Calculated properties

When Cl substituting for S (site 3 of 3) in Ba6PtS5 [C2/m] (1 in 15) is calculated with AM05 (remark: doubtful: it includes the strain energy of another functional's geometry), the substitution energy is 0.18 eV.